{"formula": "Ti3Ru5RhAl3 intermetallic", "sg": "#99", "xc": "revPBE", "density of states within about 0.4 eV of the Fermi energy [states/eV per atom]": 0.438}